TiAl3 in I4/mmm, Br migration by the interstitial mechanism, at rest Br takes a site of Al and pushes that atom out, in the fastest direction, within the (001) plane | r2SCAN + harmonic transition-state theory (remark: not checked against measurements; one saddle of the network is mostly a move of host atoms, with an assumed prefactor; most of the impurity would be trapped at vacancies, so a measured diffusivity would be lower) | common logarithm of the diffusion constant in m² s⁻¹ at 100 °C -22.9 | common logarithm of the diffusion constant in m² s⁻¹ at 400 °C -16.1 | common logarithm of the diffusion constant in m² s⁻¹ at 800 °C -12.9 | apparent activation energy of the diffusion coefficient at 400 °C 1.14 eV | log10 D_0 (D_0 in m²/s, T = 400 °C) -7.6
Al3Ru2 in I4/mmm, interstitial P diffusion, in the slowest direction, along [001] | PBEsol + harmonic transition-state theory on rescaled r2SCAN geometries and vibrations (remark: not checked against measurements; most of the impurity would be trapped at vacancies, so a measured diffusivity would be lower) | common logarithm of the diffusion constant in m² s⁻¹ at 100 °C -37.8 | common logarithm of the diffusion constant in m² s⁻¹ at 400 °C -23.4 | common logarithm of the diffusion constant in m² s⁻¹ at 800 °C -16.7 | apparent activation energy of the diffusion coefficient at 400 °C 2.39 eV | log10 D_0 (D_0 in m²/s, T = 400 °C) -5.5
Nb4N3 in I4/mmm, F migration by the interstitial mechanism, at rest F takes a site of N and pushes that atom out, in the slowest direction, nearly isotropic | r2SCAN + harmonic transition-state theory (remark: not checked against measurements; the lowest interstitial has a host atom off its site, which may take a high barrier to reach; most of the impurity would be trapped at vacancies, so a measured diffusivity would be lower) | common logarithm of the diffusion constant in m² s⁻¹ at 100 °C -49.1 | common logarithm of the diffusion constant in m² s⁻¹ at 400 °C -30.1 | common logarithm of the diffusion constant in m² s⁻¹ at 800 °C -21.3 | apparent activation energy of the diffusion coefficient at 400 °C 3.15 eV | log10 D_0 (D_0 in m²/s, T = 400 °C) -6.5
AlTi in P4/mmm, interstitial Ar diffusion, in the fastest direction, within the (001) plane | r2SCAN + harmonic transition-state theory (remark: not checked against measurements; run without spin, though r2SCAN would give the crystal moments; most of the impurity would be trapped at vacancies, so a measured diffusivity would be lower; reaching this path from the most stable site may cost more) | common logarithm of the diffusion constant in m² s⁻¹ at 100 °C -22.3 | common logarithm of the diffusion constant in m² s⁻¹ at 400 °C -15.2 | common logarithm of the diffusion constant in m² s⁻¹ at 800 °C -11.8 | apparent activation energy of the diffusion coefficient at 400 °C 1.20 eV | log10 D_0 (D_0 in m²/s, T = 400 °C) -6.2
RhSi in Pnma, interstitial I diffusion, at rest I takes a site of Si and pushes that atom out, in the slowest direction, along [100] | r2SCAN + harmonic transition-state theory (remark: not checked against measurements; the lowest interstitial has a host atom off its site, which may take a high barrier to reach; the small cell strains the interstitial, raising its energy; the small cell strains the saddle, raising its energy; one saddle of the network is mostly a move of host atoms, with an assumed prefactor; a lower path may have been missed; most of the impurity would be trapped at vacancies, so a measured diffusivity would be lower) | common logarithm of the diffusion constant in m² s⁻¹ at 100 °C -49.4 | common logarithm of the diffusion constant in m² s⁻¹ at 400 °C -30.3 | common logarithm of the diffusion constant in m² s⁻¹ at 800 °C -21.4 | apparent activation energy of the diffusion coefficient at 400 °C 3.17 eV | log10 D_0 (D_0 in m²/s, T = 400 °C) -6.5
TiSi2 in Cmcm, He migration by the interstitial mechanism, in the fastest direction, along [001] | r2SCAN + harmonic transition-state theory (remark: not checked against measurements; the barrier within one plane is at rougher settings; most of the impurity would be trapped at vacancies, so a measured diffusivity would be lower; reaching this path from the most stable site may cost more) | common logarithm of the diffusion constant in m² s⁻¹ at 100 °C -17.0 | common logarithm of the diffusion constant in m² s⁻¹ at 400 °C -12.1 | common logarithm of the diffusion constant in m² s⁻¹ at 800 °C -9.9 | apparent activation energy of the diffusion coefficient at 400 °C 0.81 eV | log10 D_0 (D_0 in m²/s, T = 400 °C) -6.1
CW in P-6m2, interstitial N diffusion, at rest N takes a site of C and pushes that atom out, in the slowest direction, nearly isotropic | RPBE + harmonic transition-state theory on rescaled r2SCAN geometries and vibrations (remark: not checked against measurements; a lower path may have been missed; most of the impurity would be trapped at vacancies, so a measured diffusivity would be lower) | common logarithm of the diffusion constant in m² s⁻¹ at 100 °C -38.1 | common logarithm of the diffusion constant in m² s⁻¹ at 400 °C -23.7 | common logarithm of the diffusion constant in m² s⁻¹ at 800 °C -16.9 | apparent activation energy of the diffusion coefficient at 400 °C 2.41 eV | log10 D_0 (D_0 in m²/s, T = 400 °C) -5.6
AlN2Ti in I4_1/amd, interstitial Br diffusion, at rest Br takes a site of N and pushes that atom out, in the slowest direction, along [001] | PBEsol + harmonic transition-state theory on rescaled r2SCAN geometries and vibrations (remark: not checked against measurements; the small cell strains the interstitial, raising its energy; the small cell strains the saddle, raising its energy; one saddle of the network is mostly a move of host atoms, with an assumed prefactor; a lower path may have been missed; most of the impurity would be trapped at vacancies, so a measured diffusivity would be lower) | common logarithm of the diffusion constant in m² s⁻¹ at 100 °C -67.6 | common logarithm of the diffusion constant in m² s⁻¹ at 400 °C -40.4 | common logarithm of the diffusion constant in m² s⁻¹ at 800 °C -27.8 | apparent activation energy of the diffusion coefficient at 400 °C 4.51 eV | log10 D_0 (D_0 in m²/s, T = 400 °C) -6.7
added carbon atom in amorphous TaC, mean over cells, no tunneling | r2SCAN + harmonic transition-state theory (remark: not checked against measurements; the glass itself settled at a site, which makes this unsure; a cell of the glass isn't fully settled; the settled glass's own saddles weren't calculated, which makes the barrier unsure; a most stable site has a host atom moved to another place, and a lower one may have been missed; the chain of hops may not join up in DFT; exchange with the host's own atoms wasn't searched, and may be easier; for H in metallic glasses such barriers are mostly above the measured ones; a learned potential made the glass; may be off by several orders of magnitude) | log10 diff. coeff. (m²/s) at 25 °C -61.7 | log10 diff. coeff. (m²/s) at 100 °C -50.7 | log10 diff. coeff. (m²/s) at 400 °C -31.1
B2Hf in P6/mmm, interstitial N diffusion, in the slowest direction, along [001] | PBEsol + harmonic transition-state theory on rescaled r2SCAN geometries and vibrations (remark: not checked against measurements; a lower path may have been missed) | common logarithm of the diffusion constant in m² s⁻¹ at 100 °C -24.3 | common logarithm of the diffusion constant in m² s⁻¹ at 400 °C -16.3 | common logarithm of the diffusion constant in m² s⁻¹ at 800 °C -12.8 | apparent activation energy of the diffusion coefficient at 400 °C 1.31 eV | log10 D_0 (D_0 in m²/s, T = 400 °C) -6.5
an extra He atom in amorphous Ta2N, mean over cells, no tunneling | PBEsol + harmonic transition-state theory on rescaled r2SCAN geometries and vibrations (remark: not checked against measurements; a cell of the glass isn't fully settled; the settled glass's own saddles weren't calculated, which makes the barrier unsure; mostly host atoms move at a saddle, so the prefactor is poor; a most stable site has a host atom moved to another place, and a lower one may have been missed; one hop may have a higher saddle; for H in metallic glasses such barriers are mostly above the measured ones; a learned potential made the glass; may be off by several orders of magnitude) | log10 diff. coeff. (m²/s) at 25 °C -50.4 | log10 diff. coeff. (m²/s) at 100 °C -41.6 | log10 diff. coeff. (m²/s) at 400 °C -25.9
NNb in P-6m2, interstitial Cl diffusion, at rest Cl takes a site of N and pushes that atom out, in the fastest direction, along [001] | r2SCAN+rVV10 + harmonic transition-state theory on rescaled r2SCAN geometries and vibrations (remark: not checked against measurements; the small cell strains the interstitial, raising its energy; the small cell strains the saddle, raising its energy; a lower path may have been missed; most of the impurity would be trapped at vacancies, so a measured diffusivity would be lower; reaching this path from the most stable site may cost more) | common logarithm of the diffusion constant in m² s⁻¹ at 100 °C -55.3 | common logarithm of the diffusion constant in m² s⁻¹ at 400 °C -33.6 | common logarithm of the diffusion constant in m² s⁻¹ at 800 °C -23.6 | apparent activation energy of the diffusion coefficient at 400 °C 3.60 eV | log10 D_0 (D_0 in m²/s, T = 400 °C) -6.7